Relaxed structures from a DFT study of these cases:
- bulk polar (Pca21) Hf0.5Zr0.5O2; ordered alloy, stress-free
- bulk rock-salt TaC; stress-free
- a shorted capacitor of polar (Pca21) Hf0.5Zr0.5O2 (001) between TaC(110) electrodes; 8 cation planes thick, ordered alloy, rock-salt TaC strained to fit the film, abrupt single-domain model

They can include metastable forms, forms that only their symmetry keeps from distorting, and reference structures, such as a clean host or a free molecule. Many lattices were held, and may come from another functional. Learned potentials proposed many of the starting structures, and made any amorphous part.

A periodic stack of film and electrode (36 C, 24 Hf, 96 O, 36 Ta and 24 Zr atoms), relaxed in r2SCAN+rVV10 with its third lattice vector free:
216
Lattice="5.2453 0 0 0.0046 15.1053 0 -0.053 -7.7843 30.5836" pbc="T T T"
Zr 2.584 2.352 0.12
Hf 5.067 15.044 0.12
O 3.669 5.979 0.425
O 3.647 11.071 0.498
O 0.895 1.464 0.748
O 1.695 8.82 0.68
O 0.935 11.51 0.802
O 1.159 6.238 0.905
O 4.109 3.509 0.983
O 4.48 8.853 1.148
O 1.462 14.015 1.134
O 3.639 1.005 1.222
O 4.045 13.594 1.152
O 1.453 3.77 1.29
Zr 2.909 9.905 2.144
Zr 2.817 5.143 2.151
Hf 0.277 7.59 2.304
Hf 0.231 12.536 2.443
Hf 0.049 2.466 2.505
Zr 2.785 -0.221 2.621
O 4.564 5.965 3.098
O 1.992 11.576 3.145
O 4.543 10.953 3.189
O 1.79 1.426 3.257
O 1.922 6.513 3.276
O 4.461 0.926 3.501
O 3.667 3.623 3.531
O 1.254 8.948 3.516
O 3.861 8.552 3.596
O 1.189 13.902 3.739
O 1.006 3.719 3.787
O 3.885 13.559 3.751
Zr 2.466 2.519 4.914
Hf 5.049 4.907 4.884
Zr 2.511 7.579 4.923
Hf 5.109 9.866 4.869
Zr 2.491 12.505 4.971
Hf 5.105 -0.199 5.081
O 3.359 5.91 5.726
O 0.733 6.518 5.714
O 3.392 10.857 5.7
O 0.734 11.513 5.714
O 3.346 0.822 5.792
O 0.776 1.436 5.837
O 4.086 3.509 6.153
O 1.444 3.858 6.245
O 4.083 8.533 6.193
O 1.428 8.901 6.166
O 4.058 -1.575 6.274
O 1.436 -1.229 6.261
Hf 0.177 7.529 7.445
Zr 2.782 -0.163 7.516
Hf 0.181 2.525 7.484
Zr 2.794 4.86 7.466
Zr 2.804 9.889 7.466
Hf 0.191 12.555 7.498
O 1.937 11.556 8.234
O 4.54 0.852 8.285
O 1.894 1.493 8.312
O 4.548 5.907 8.284
O 1.894 6.532 8.261
O 4.545 10.904 8.273
O 3.842 3.508 8.714
O 1.193 8.891 8.741
O 3.853 -1.539 8.778
O 1.208 -1.2 8.784
O 1.212 3.872 8.788
O 3.843 8.537 8.761
Zr 2.499 -2.551 10.029
Hf 5.106 -0.19 10.011
Zr 2.479 2.489 10.044
Hf 5.088 4.85 10.015
Zr 2.458 7.558 9.996
Hf 5.086 9.887 10.021
O 3.357 5.882 10.748
O 3.379 0.808 10.811
O 0.711 1.461 10.821
O 3.367 10.877 10.804
O 0.733 11.538 10.776
O 0.811 6.429 10.99
O 4.048 3.493 11.21
O 4.093 -1.546 11.299
O 1.446 -1.198 11.317
O 1.378 3.837 11.322
O 4.045 8.519 11.33
O 1.414 8.892 11.291
Zr 2.672 4.961 12.49
Hf 0.2 -2.578 12.554
Zr 2.812 -0.208 12.552
Hf 0.164 2.507 12.557
Hf 0.163 7.633 12.583
Zr 2.82 9.891 12.63
O 1.938 1.52 13.175
O 4.29 6.077 13.297
O 1.945 11.565 13.314
O 4.586 10.885 13.37
O 4.444 0.991 13.605
O 3.82 3.677 13.582
O 3.931 -1.575 13.791
O 1.558 6.335 13.757
O 1.227 8.899 13.813
O 1.276 -1.205 13.854
O 1.213 3.776 13.937
O 3.85 8.549 13.961
Zr 2.723 2.545 14.916
Hf 5.148 5.157 14.928
Hf 5.12 -0.401 15.087
Zr 2.498 -2.651 15.178
Zr 2.486 7.573 15.226
Hf 5.138 9.888 15.251
O 1.342 1.037 15.711
O 4.396 3.521 15.865
O 3.409 10.875 15.911
O 0.814 -3.612 16.026
O 3.691 6.167 15.983
O 3.922 1.086 16.191
O 3.822 -1.42 16.275
O 1.532 8.969 16.262
O 1.22 -1.317 16.524
O 0.886 6.14 16.52
O 1.76 3.398 16.604
O 4.124 8.597 16.61
Hf 0.16 2.212 16.993
Zr 2.621 -0.03 17.305
Hf 4.674 7.065 17.851
Zr 2.748 9.719 17.881
Hf 0.827 -2.765 18.094
Zr 1.379 4.683 18.26
O 4.504 -4.128 18.395
O 1.063 0.919 18.403
O 4.748 3.43 18.492
O 2.995 5.95 18.466
O 1.056 8.369 18.533
O 2.655 -1.679 18.56
C 1.875 -4.129 19.601
C 3.698 8.439 19.632
C 0.256 5.925 19.711
C 0.115 -1.624 19.822
C 3.661 0.861 19.79
C 2.014 3.385 19.88
Ta 0.166 9.695 19.937
Ta 3.645 -2.904 19.977
Ta 0.19 2.054 20.028
Ta 3.776 4.636 20.014
Ta 1.995 7.178 19.986
Ta 1.881 -0.329 20.063
Ta 2.785 -5.404 21.346
Ta 1.083 -2.957 21.396
Ta 4.537 -0.415 21.434
Ta 2.814 2.161 21.435
Ta 4.615 7.144 21.389
C 4.542 -4.163 21.451
C 2.785 -1.652 21.504
C 4.593 3.38 21.53
Ta 1.062 4.69 21.453
C 2.852 5.9 21.487
C 1.07 8.436 21.461
C 1.043 0.883 21.574
Ta 0.156 -5.399 23.002
Ta 3.715 -2.942 23.032
Ta 1.975 7.164 23.029
C 1.94 -4.177 23.091
C 0.184 -1.649 23.097
Ta 1.924 -0.374 23.058
C 3.683 0.875 23.124
Ta 0.204 2.123 23.076
C 1.945 3.392 23.124
Ta 3.669 4.677 23.074
C 0.203 5.922 23.112
C 3.69 8.431 23.075
C 4.568 -4.174 24.65
Ta 2.796 -5.419 24.72
Ta 1.074 -2.906 24.7
C 2.817 -1.644 24.661
C 1.065 0.877 24.684
C 4.562 3.39 24.689
Ta 1.054 4.658 24.731
C 2.807 5.918 24.678
Ta 4.585 7.16 24.727
C 1.069 8.422 24.652
Ta 4.541 -0.37 24.752
Ta 2.833 2.119 24.772
C 1.955 -4.169 26.237
C 3.683 -6.679 26.263
Ta 0.186 -5.417 26.349
Ta 3.712 -2.886 26.324
C 0.212 -1.642 26.255
Ta 1.935 -0.363 26.326
C 3.689 0.878 26.306
Ta 0.2 2.121 26.34
C 1.926 3.389 26.301
C 0.172 5.911 26.276
Ta 3.666 4.625 26.366
Ta 1.954 7.14 26.373
Ta 1.103 -2.931 27.726
Ta 2.837 -5.405 27.75
Ta 4.592 -0.36 27.784
Ta 2.82 2.118 27.834
Ta 1.002 4.656 27.791
Ta 4.53 7.159 27.774
C 1.065 -6.677 27.874
C 2.855 -1.625 27.919
C 4.562 -4.109 27.985
C 4.536 3.36 28.005
C 1.085 0.859 28.086
C 2.799 5.85 28.055
O 0.366 -1.564 29.169
O 1.761 3.296 29.207
O 3.731 -6.682 29.334
O 1.806 -4.07 29.337
O 3.725 0.86 29.293
O 0.23 5.892 29.305
Zr 2.179 -0.535 29.848
Hf 0.015 2.244 30.175
Hf 0.048 -3.042 30.537
Zr 2.448 4.822 30.459
